First-principles data

## C8H12FeKN8 (space group C2/c)
r2SCAN+rVV10 results
m*$_{DOS}$ (electrons): 10 m_0
effective density of states at the conduction band edge at 300 K: 8.1e+20 per cm³
energy distance to the next-lowest conduction band with the same spin orientation: 0.00 eV
separation between the spin-up and spin-down conduction band minima: 3.23 eV
hole eff. mass: 17 m_0
hole DOS effective mass: 7.8 m_0

## Nb3SeIBr3Cl3 (space group P3m1)
r2SCAN+rVV10 results
m*$_{DOS}$ (electrons): 6.2 m_0
effective density of states at the conduction band edge at 300 K: 3.8e+20 per cm³
energy separation between the two lowest conduction bands: 0.66 eV
hole eff. mass: 7.9 m_0
hole DOS effective mass: 13 m_0
effective density of states at the valence band edge at 300 K: 1.2e+21 per cm³

## Cr2 Li1 O6 Sb1 (space group R3, No. 146)
r2SCAN+U results
m*$_{DOS}$ (electrons): 2.8 m_0
effective density of states at the conduction band edge at 300 K: 1.2e+20 per cm³
energy distance to the next-lowest conduction band with the same spin orientation: 0.41 eV
separation between the spin-up and spin-down conduction band minima: 0.40 eV
hole eff. mass: 7.4 m_0
hole DOS effective mass: 13 m_0

## La3AgGeS7 (space group P63)
r2SCAN results
m*$_{DOS}$ (electrons): 1.9 m_0
effective density of states at the conduction band edge at 300 K: 6.7e+19 per cm³
energy separation between the two lowest conduction bands: 0.27 eV
hole eff. mass: 1.7 m_0
hole DOS effective mass: 2.6 m_0
effective density of states at the valence band edge at 300 K: 1e+20 per cm³

## Co1 Fe1 O5 P1 (space group Pnma, No. 62)
r2SCAN+U results
m*$_{DOS}$ (electrons): 24 m_0
effective density of states at the conduction band edge at 300 K: 2.9e+21 per cm³
energy distance to the next-lowest conduction band with the same spin orientation: 0.00 eV
hole eff. mass: 7.6 m_0
hole DOS effective mass: 12 m_0
effective density of states at the valence band edge at 300 K: 9.9e+20 per cm³

## C20H24N2O10 (space group P-1)
r2SCAN+rVV10 results
m*$_{DOS}$ (electrons): 3.5 m_0
effective density of states at the conduction band edge at 300 K: 1.6e+20 per cm³
energy separation between the two lowest conduction bands: 0.98 eV
hole eff. mass: 2.3 m_0
hole DOS effective mass: 4.7 m_0
effective density of states at the valence band edge at 300 K: 2.6e+20 per cm³

## TlSr3RhO6 (space group R-3c)
r2SCAN results
m*$_{DOS}$ (electrons): 0.58 m_0
effective density of states at the conduction band edge at 300 K: 1.1e+19 per cm³
energy separation between the two lowest conduction bands: 0.78 eV
hole eff. mass: 2.9 m_0
hole DOS effective mass: 6.5 m_0
effective density of states at the valence band edge at 300 K: 4.2e+20 per cm³

## C8H20N14Ni (space group P-1)
r2SCAN+rVV10 results
m*$_{DOS}$ (electrons): 3.6 m_0
effective density of states at the conduction band edge at 300 K: 1.7e+20 per cm³
energy distance to the next-lowest conduction band with the same spin orientation: 2.06 eV
separation between the spin-up and spin-down conduction band minima: 0.01 eV
hole eff. mass: 5.2 m_0
hole DOS effective mass: 5.4 m_0

## Ce1 Rb2 Sr1 Te4 (space group P2/m, No. 10)
r2SCAN+rVV10 results
m*$_{DOS}$ (electrons): 25 m_0
effective density of states at the conduction band edge at 300 K: 3.2e+21 per cm³
energy separation between the two lowest conduction bands: 0.01 eV
hole eff. mass: 1.1 m_0
hole DOS effective mass: 1.9 m_0
effective density of states at the valence band edge at 300 K: 6.7e+19 per cm³

## Cl2 H6 N2 (space group Pa$\bar{3}$, No. 205)
r2SCAN+rVV10 results
m*$_{DOS}$ (electrons): 0.72 m_0
effective density of states at the conduction band edge at 300 K: 1.5e+19 per cm³
energy separation between the two lowest conduction bands: 1.08 eV
hole eff. mass: 3.0 m_0
hole DOS effective mass: 9.7 m_0
effective density of states at the valence band edge at 300 K: 7.6e+20 per cm³

## C$_{14}$H$_{6}$K$_{2}$O$_{18}$Tb$_{2}$ (space group P$\bar{1}$, No. 2)
r2SCAN+rVV10 results
m*$_{DOS}$ (electrons): 9.0 m_0
effective density of states at the conduction band edge at 300 K: 6.8e+20 per cm³
energy separation between the two lowest conduction bands: 0.38 eV
hole eff. mass: 8.4 m_0
hole DOS effective mass: 7.2 m_0
effective density of states at the valence band edge at 300 K: 4.9e+20 per cm³

## Ce2BiCuS5 (space group Pnma)
r2SCAN results
m*$_{DOS}$ (electrons): 5.0 m_0
effective density of states at the conduction band edge at 300 K: 2.8e+20 per cm³
energy distance to the next-lowest conduction band with the same spin orientation: 0.00 eV
separation between the spin-up and spin-down conduction band minima: 0.23 eV
hole eff. mass: 13 m_0
hole DOS effective mass: 5.1 m_0